Simulation summary

## UVO5 (space group Pbcm, orthorhombic)
r²SCAN+U results
electron effective mass: 1.10 m_e